According to PBEsol, tetragonal Ca₂Cu [I4/mmm] has an electrical resistivity at 300 K of 13.9 uOhm cm.